DFT results

According to DFT (r2SCAN), Sc4Mg [No. 139] has a formation energy per atom of 0.0 eV/atom.